DFT results

- Ca3Ga in #123: PBEsol density of states within about 0.2 eV of the Fermi level 0.836 states/eV per atom, mean Fermi velocity 3.886 10⁵ m/s, shear modulus (Hill average) 16.61 GPa, Young's modulus (Hill average) 40.93 GPa, elastic constant C11 53.22 GPa, elastic constant C12 5.94 GPa
- ZnMg5Se4Te2 in P3m1: LDA (remark: doubtful: it includes the strain energy of another functional's geometry) formation energy -0.97 eV/atom